| formula | space group | case | method | remark | e²Qq/h for ⁶³Cu [MHz] |
|---|---|---|---|---|---|
| monoclinic HfO2 | P21/c | S on O's site next to interstitial Cu, charge +2, spin 1/2, on the O site with 3 Hf at a mean 2.08 Å, about C1 symmetry, nucleus: Cu with 3 O at 1.91 to 1.95 Å, 1 S at 2.25 Å and 2 Hf at 2.60 to 2.61 Å, part of the defect and with the most spin | DD-PBE0 on HSE06 geometries | not checked against measurements | 10.3 |